First-principles data

At the r²SCAN level, an In atom (bonded to 6 O; 3.79 Å from the defect) at interstitial H (charge -1; as H on metal; nearest metals In at 1.9 Å, In at 2.0 Å, Ga at 3.2 Å, Ga at 3.2 Å and In at 3.5 Å) in amorphous In-Ga-O with In:Ga = 1:2 (remark: such values missed their lab check, which had only other elements; a learned potential made the glass; usually not the lowest form at this charge; includes a lasting rearrangement of the glass) shows a quadrupole coupling constant C_Q of ¹¹⁵In of -245 MHz and a η (EFG) of 0.26.
At the HSE06 on r2SCAN geometries level, an In atom (bonded to 5 O; 3.16 Å from the defect) at interstitial H (charge +1; as a hydroxyl; nearest metals Zn at 2.3 Å, In at 2.6 Å, In at 2.7 Å, In at 2.8 Å and In at 3.0 Å) in amorphous In-Zn-O with In:Zn = 2:1 (remark: such values missed their lab check, which had only other elements; a learned potential made the glass) shows a quadrupole coupling constant C_Q of ¹¹⁵In of 192 MHz.
At the LAK on r2SCAN geometries level, an In atom (bonded to 5 O; to 4 O without the defect; 3.90 Å from the defect) at an O vacancy holding one H (charge -1; as H on metal; the missing O was bonded to 2 In and 2 Ga; nearest metals Ga at 1.8 Å, In at 2.3 Å, In at 2.6 Å, Ga at 3.4 Å and Ga at 3.5 Å) in amorphous In-Ga-O with In:Ga = 3:1 (remark: such values missed their lab check, which had only other elements; a learned potential made the glass; the structure isn't a minimum in HSE06; it may ionize in a larger cell; metals trap two of the electrons, and in HSE06 such forms are almost never as stable as charge +1; includes a lasting rearrangement of the glass) shows a quadrupole coupling constant C_Q of ¹¹⁵In of -148 MHz.
According to HSE06 on r2SCAN geometries, an In atom (bonded to 5 O; to 6 O without the defect; 2.45 Å from the defect) at an O vacancy holding two H (charge 0; as two H on metals; the missing O was bonded to 4 In; nearest metals In at 2.0 Å, In at 2.2 Å, In at 2.3 Å, In at 2.4 Å and In at 3.3 Å) in amorphous In2O3 (remark: such values missed their lab check, which had only other elements; a learned potential made the glass) has a quadrupole coupling constant C_Q of ¹¹⁵In of 115 MHz.